Ni2Al3 (P-3m1), Hf substitutional on Al, most stable of the symmetry-inequivalent sites, chemical-potential limits from the pure elements or the onset of spontaneous vacancies, other compounds neglected / optB86b-vdW on r2SCAN geometries (remark: not checked against measurements) / solution energy of Hf under Ni-rich conditions, relative to bulk Hf: -0.04 eV / solution energy of Hf under Al-rich conditions, relative to bulk Hf: 0.99 eV
HZO (HfZrO4) (Pc), La substitutional on Zr, M_tot = 1 μ_B at q = 0, M_tot = 0 μ_B at q = -1 / DD-r2SCAN (remark: the same atoms are lower as another defect) / generalized coordinate change ΔQ, charge states 0/-1: 2.89 amu^½ Å / ΔR_max between charge states 0 and -1: 0.24 angstrom
chlorinated α-Al2O3(0001), with 5.1 terminal Cl and 5.1 bridging OH per nm², reaction O-H* + AlCl3 → O-AlCl2* + HCl (first ligand exchange), 1.37 nm² cell / rev-vdW-DF2//r2SCAN+rVV10 (remark: not checked against measurements) / reactant Ead (negative for exothermic adsorption): -0.66 eV / reaction energy after byproduct desorption, relative to the separated reactants: -0.23 eV / reaction energy ΔEr before product desorption, referenced to the separated reactants: -0.37 eV / ΔE for desorption of the volatile product: 0.14 eV
CH2CH2OH adsorbed on Mo(110) with a precoverage of 3.6 PF3 nm⁻², in-plane cell area 1.12 nm² / rev-vdW-DF2 / Bader charge on the adsorbate (net): -0.39 e / work function change upon adsorption, ΔΦ: -0.30 eV / harmonic ν_max of the adsorbate: 3501 cm⁻¹
4H-silicon carbide, C vacancy neighboring a vanadium substitutional on Si, 4H polytype, charge 0, spin 1/2, on the hexagonal site of C and the hexagonal site of Si, about Cs symmetry, nucleus: C with 3 Si at 1.86 to 1.89 Å and 1 V at 2.05 Å, 2.05 Å from the atom with the most spin, mean of 2 alike / HSE06 / ¹³C hyperfine A-tensor eigenvalue closest to zero: -23.1 MHz / ¹³C hyperfine principal value A2 (intermediate in magnitude): -24.0 MHz / principal ¹³C hyperfine coupling constant of largest magnitude: -25.1 MHz / core-polarization correction to the ¹³C Fermi-contact hyperfine coupling: 3.95 MHz
the reactant complex of the gas-phase protolysis MoF5 + CH3OH → Mo(CH3O)F4 + HF, doublet / ωB97X-D3(BJ) / r_H–F (bond formed during the reaction): 2.56 angstrom / MBO(H–F) for the bond formed during the reaction: 0.00
Ga7AlAs8 (F-43m), In substitutional on Ga, ordered alloy, 24g site, 4 As neighbours at a mean 2.46 Å / HSE06 / only thermodynamically stable charge state: 0.00 e
Ti2AlC (P63/mmc), P trapped at a vacancy of Al, P next to 6 Ti and 6 Al, including the vacancy's formation, P taken from PH3 with release of H2, removed Al referred to the pure element / PBEsol on rescaled r2SCAN geometries (remark: not checked against measurements) / E_sol (no ZPE): -0.98 eV / zero-point-corrected dissolution energy (zero-point term from r²SCAN): -1.18 eV
β-Si3N4(0001) terminated with 6.0 NH2/nm² and 6.0 NH/nm², etch step (*N)2(*NH)Si(NH2) + HCl(g) → (*N)2(*NH)SiCl + NH3(g) (HCl replacing NH2), surface area of 1.50 nm² per cell / HSE06-D3(BJ)//r2SCAN+rVV10 (remark: not checked against measurements) / reaction energy ΔE = E(separated products) − E(separated reactants): -0.48 eV / ΔE from separated reactants to adsorbed products, prior to desorption: -0.75 eV / desorption energy of the gaseous reaction product: 0.27 eV
Co(0001) clean surface, reaction OMe* + H* → MeOH (ligand's removal by adsorbed hydrogen; following MeOH → OMe* + H*), A = 0.84 nm² per surface cell / transition-state theory on rev-vdW-DF2//r2SCAN+rVV10 (remark: not checked against measurements; this method's largest rise lies between other states) / decadic logarithm of the kinetic constant in 1/s from the starting configuration of the reaction path at 100 °C: -5.2 / decadic logarithm of the kinetic constant in 1/s from the starting configuration of the reaction path at 200 °C: -1.1 / decadic logarithm of the kinetic constant in 1/s from the starting configuration of the reaction path at 300 °C: 1.6 / decadic logarithm of the kinetic constant in 1/s from the starting configuration of the reaction path at 400 °C: 3.4
(101) face of α-cristobalite (SiO2) bearing 4.9 single silanols (≡Si–OH) per square nanometre, reaction O-H* + Ti(C5Me5)(OMe)3 → O-Ti(OMe)3* + C5Me5H (first ligand exchange), in-plane supercell area of 1.63 nm² / HSE06-D3(BJ)//r2SCAN+rVV10 (remark: not checked against measurements) / reactant Ead (negative for exothermic adsorption): -1.39 eV / reaction energy after byproduct desorption, relative to the separated reactants: -0.82 eV / E(separated products) − E(separated reactants) at the best site found: -0.87 eV / reaction energy ΔEr before product desorption, referenced to the separated reactants: -0.82 eV / ΔE for desorption of the volatile product: -0.01 eV
amorphous GeS2, reaction Ge-S + H2S → Ge-SH + H-S of one molecule with one Ge-S bond, at one 2.14 Å bond picked for a low transition state, with the attacked Ge bonded to 3 S, and the leaving S to 2 Ge at an angle of 100° to the bond / r2SCAN+rVV10 (remark: a learned potential made the glass; the attacked bond doesn't fully break) / ZPE(TS) − ZPE(free gas) − ZPE(empty glass): 0.00 eV / change in zero-point energy on reaction (from the free molecule and the empty glass): 0.06 eV
shorted Zn0.67Mg0.33O thin-film capacitor (wurtzite structure, (0001) orientation) with TiB2(0001) electrodes terminated by titanium, 8-cation-plane film, minority cations ordered in zigzag chains, AlB2-prototype TiB2 strained to the film's in-plane lattice, single domain / r2SCAN+rVV10 (remark: not checked against measurements; the electrode is strained by up to 7.3%; an interface reacted; carriers spilled into the film in r2SCAN+rVV10, so barriers and fields reflect a pinned band edge, not the interface) / internal electric field along the film normal (positive along the polarization): 9.7 MV/cm
HfO2(001) (monoclinic, hydroxylated, 7.6 bridging OH/nm²), band of the bend of OH bonded to two Hf (the 2nd highest in wavenumber of 5 such; one mode per cell) at the reacting site after the step O-H* + (O)2HfCl2* → (O)3HfCl* + HCl (earlier: HfCl4 binds at O-H and loses Cl as HCl, then the grafted group loses Cl as HCl to another O-H; one surface proton had also moved), in-plane cell area of 1.1 nm² / PBEsol (remark: such values missed their lab check in r2SCAN+rVV10; the product may have lower forms) / vibrational frequency in the harmonic approximation: 1142 cm⁻¹
non-crystalline In–Ga–Zn oxide with [In]:[Ga]:[Zn] = 1:1:4, Zn atom (bonded to 4 O; 3.40 Å from the defect) at an O vacancy holding one H (charge +1; as H on metal; the missing O was bonded to 2 Ga and 2 Zn; nearest metals Ga at 1.8 Å, Ga at 1.9 Å, Zn at 2.5 Å, Zn at 2.7 Å and Zn at 3.3 Å) / HSE06 on r2SCAN geometries (remark: such values missed their lab check; a learned potential made the glass; includes a lasting rearrangement of the glass) / ⁶⁷Zn quadrupole coupling constant (C_Q): 14.0 MHz
GaAs(001)-β2(2×4), clean, reaction Si2H6(g) → SiH3* + SiH3* (dissociative adsorption) at the two atoms of one dimer (bare As and bare As), top-layer dimer, 2.55 nm² cell / RPBE//r2SCAN+rVV10 (remark: r2SCAN+rVV10 missed its lab check on barriers) / Ea from the adsorbed state: 1.80 eV / relative energy of the transition state (zero = separated reactants): 2.05 eV / reverse barrier height Eb,rev: 0.60 eV / effective energy barrier (largest climb from any state to any later state on the path): 2.05 eV
zb-AlN supercell with Mg substituted at 12.5% of the cation positions and 4.17% of the N positions emptied to compensate, fully relaxed, single Al42Mg6N46 SQS / r2SCAN+rVV10 / mean Al charge state from Bader partitioning, positive for electron loss: 2.48 e / mean Mg charge state from Bader partitioning, positive for electron loss: 1.66 e / mean N charge state from Bader partitioning, positive for electron loss: -2.48 e
(0001) face of wurtzite-structure ZnO after hydroxylation, carrying 5.6 OH bridges per nm², surface Zn atom (bonded to 3 O, and to O of the adsorbate; 1.2 Å below the adsorbate-free surface's top heavy atom) beside the adsorbed product of the step O-H* + Ti(OiPr)4 → O-Ti(OiPr)3* + iPrOH, coverage = 0.92/nm2 / r2SCAN+rVV10 (remark: the slab has an unscreened polarization field; the product may have lower forms) / minimum bond distance r_min(Zn–O): 1.95 angstrom / maximum Zn–O bond length: 2.01 angstrom / substrate–adsorbate bond distance d(Zn–O): 1.98 angstrom
beta-gallium oxide, Na substitutional on Ga, Ga site, CN = 6 (O), d_avg = 2.00 Å, M = 2 μB (q = +2), 1 μB (q = +1) / HSE06 (remark: the host also self-traps holes; such energies were too low in their lab check) / vertical absorption energy for exciting a valence band electron to the defect at charge +2: 1.73 eV
reaction NiCp2(g) + SiH3CH3(g) → NiSi(s) + 5/3 CpH(g) + 2/3 CH2CHCCH(g) + 5/3 H2(g) / rev-vdW-DF2 (remark: this method missed its lab check, putting depositions too far uphill) / ΔE_rxn (electronic): 0.23 eV / reaction free energy at 200 °C with each gas at 1 bar: -1.18 eV / reaction free energy at 300 °C with each gas at 1 bar: -1.44 eV / reaction free energy at 400 °C with each gas at 1 bar: -1.70 eV
pristine p(2×2)-reconstructed Si0.5Ge0.5(100) slab with tilted dimers after H adsorption at 1.6 per nm², removal of one surface atom as SiH(g), surface area of 1.23 nm² per cell / RPBE//r2SCAN+rVV10 (remark: not checked against measurements; an upper bound; one random arrangement of the alloy) / lowest-energy removal cost among the sites examined, any ligands taken off the surface: 5.31 eV
InGaZnO4 quenched into the amorphous state at 3 K ps⁻¹, O atom (bonded to 1 In and 3 Zn; 3.63 Å from the defect) at an O vacancy (charge +2; the missing O was bonded to 1 Ga and 2 Zn; nearest metals Zn at 2.2 Å, Ga at 2.7 Å, Zn at 2.8 Å, Zn at 3.0 Å and Ga at 3.5 Å) / r2SCAN (remark: not checked against measurements; a learned potential made the glass; includes a lasting rearrangement of the glass; without the cell's charged background, about 0.2 eV higher per unit of positive charge; with the core hole its sign may differ) / O 1s XPS binding energy shift (initial-state approximation) referenced to the mean of all O sites in the defect-free film: 0.18 eV / initial-state O 1s core-level shift (CLS) from the same atom's binding energy in the pristine structure: -0.04 eV
CH3CH2OH* → CH3CH2O* + H* on Ir(111) precovered with 7.8 CO/nm², in-plane cell area 1.03 nm² / RPBE//rev-vdW-DF2 (remark: the layer rearranges into a higher form than its reference, and a lower one may exist; the reactant is unbound in this method, so this means little) / Ea from the adsorbed reactant: 0.94 eV
F-terminated Si(100)-(2×1) (one F per dimer atom), one impact of a neutral 50 eV Ar atom, normal-incidence trajectory, lateral offset 1.28 Å from F (1.5 Å above top) and 1.26 Å from Si (at top), T = 0 K, depths from the top host atom (positive into the slab) / r2SCAN molecular dynamics (remark: one trajectory, not a mean) / depth of the impinging particle after 330 fs of simulation time: -3.65 angstrom
titanium disilicide (TiSi2) (Cmcm), one I atom captured by the Ti monovacancy, I coordination: 10 Si + 3 Ti, one Si relocated (Si site → Ti site) / RPBE on rescaled r2SCAN geometries (remark: not checked against measurements; the lowest interstitial has a host atom off its site, which may take a high barrier to reach; the small cell strains the interstitial, raising its energy) / ZPE-uncorrected E_bind(I_i–vacancy) with attraction taken as positive: 3.16 eV / vacancy trap binding energy for the iodine interstitial (attraction positive, r2SCAN ZPVE included): 3.16 eV
amorphous In-Ga-Zn oxide (In:Ga:Zn = 2:3:1), O atom (bonded to 1 In and 2 Ga; 2.69 Å from the defect) at interstitial H (charge -1; as H on metal; nearest metals In at 1.9 Å, In at 1.9 Å, In at 2.8 Å, Ga at 3.0 Å and Ga at 3.1 Å) / LAK on r2SCAN geometries (remark: such values missed their lab check; a learned potential made the glass; usually not the lowest form at this charge; includes a lasting rearrangement of the glass; the sign means little, as η is near 1) / NQCC C_Q for ¹⁷O: -4.33 MHz
the product complex of the gas-phase ligand exchange Ti(CH3)Cl3 + Al(C2H5)3 → Ti(C2H5)(CH3)Cl2 + Al(C2H5)2Cl, singlet / ωB97X-D3(BJ) / molar entropy at 298 K and 1 bar referenced to the isolated reactants: -179.0 J/(mol K) / internuclear distance R(Cl–Al) of the additional bond between the two reactant fragments: 2.28 angstrom / Mayer bond order for the additional inter-reactant Cl-Al bond: 0.61 / Hirshfeld partial charge summed over the first reactant's atoms: -0.02 e
nitrogen-vacancy–hydrogen complex near the interface of SiO2-capped polar GaN, interface 2 (SiO2 on N-polar GaN(000-1)), 5.9 Å into the GaN / HSE06 (remark: one site in one model; a metastable level; this method missed its lab check) / ε(+1/0) − E_VBM, GaN: 1.98 eV
CH3CH2CH2C adsorbed on the Al/Ru-terminated RuAl(110) surface / rev-vdW-DF2 (remark: this method missed its lab check) / formation energy ΔEf with respect to gaseous CH4 and H2: 2.07 eV
non-crystalline In–Ga–Zn oxide with [In]:[Ga]:[Zn] = 3:2:1, Ga atom (neighbours O at 1.79, 1.83 and 1.90 Å; H at 1.68 Å; nearest metal Ga at 2.89 Å; 1.68 Å from the defect) at an O vacancy holding one H (charge +1; as H on metal; the missing O was bonded to 2 In and 2 Ga; nearest metals Ga at 1.8 Å, Ga at 2.1 Å, In at 2.5 Å, In at 2.6 Å and In at 3.6 Å) / r2SCAN ΔSCF (remark: not checked against measurements; a learned potential made the glass; without the cell's charged background, about 0.2 eV higher per unit of positive charge) / Ga 2p core-level binding energy shift relative to the Ga average in the defect-free film: 0.43 eV
gaseous HNEt2, name: diethylamine / G0W0@ωB97X-D3(BJ)//ωB97X-D3(BJ) / binding energy of occupied level 7, counted from the highest, with levels of like energy grouped: 14.2 eV / binding energy of occupied level 8, counted from the highest, with levels of like energy grouped: 14.9 eV / binding energy of occupied level 9, counted from the highest, with levels of like energy grouped: 15.3 eV / binding energy of occupied level 10, counted from the highest, with levels of like energy grouped: 15.9 eV / binding energy of occupied level 11, counted from the highest, with levels of like energy grouped: 16.6 eV
CH3COOH + Si(OH)(NHSiH3)3 = Si(OH)(NHSiH3)2(OC(O)(CH3)) + SiH3(NH2) (aqueous, forward reaction), undissociated solutes at 1 mol L⁻¹ in pure water, no explicit solvent molecules / LC-ωPBE-D3(BJ)/SMD//B3LYP-D4 (remark: checked against only a few measurements) / Gibbs free energy of reaction at 25 °C: -8.5 kJ/mol